We ran r²SCAN+rVV10 on Fe3S4V [P6_3mc, #186] and found that its formation energy is -0.73 eV per atom.
When RbBaLuF6 [P-6] is calculated with HSE, the formation energy is -3.82 eV per atom.
We ran r²SCAN+U on KBaFeO3 [Cmce] and found that its formation energy is -2.19 eV per atom.
When YInSe3 [R3m] is calculated with r²SCAN+rVV10, the formation energy is -1.41 eV per atom.
When AsGaO4 [Cmcm, #63] (no spin) is calculated with r²SCAN+U, the formation energy is -1.73 eV per atom. Experiment gives AsGaO4 (P3121) a formation enthalpy of -240.6 kcal/mol (298 K).
When AmCmO3 [P3m1, #156] is calculated with r²SCAN, the formation energy is -3.34 eV per atom.
When InLiRh [Pmmm, #47] is calculated with r²SCAN, the formation energy is -0.33 eV per atom.
We ran r²SCAN on HfTa2O6F2 [Cmm2] and found that its formation energy is -3.38 eV per atom.
We ran GGA-PBE on ClN2Ta3Ti [P-3m1, #164] and found that its formation energy is -1.09 eV per atom.
When W3Re3Os2Al8 [P4mm] is calculated with r²SCAN, the formation energy is -0.38 eV per atom.
We ran r²SCANh on SrLu2Al2O7 [I4/mmm] and found that its formation energy is -3.54 eV per atom.
We ran r²SCAN on K5Ni2O6 [C2/m] and found that its formation energy is -1.30 eV per atom.
We ran r²SCAN+U on F6Mn2Pd [P-31m, #162] and found that its formation energy is -2.42 eV per atom.
We ran GGA-PBE on TiTaVB6 [R3m] and found that its formation energy is -0.83 eV per atom.
We ran r²SCAN on LuPtAl [Pnma] and found that its formation energy is -1.25 eV per atom.
We ran r²SCAN+rVV10 on Fe4NiS4 [Cmcm, #63] and found that its formation energy is -0.38 eV per atom.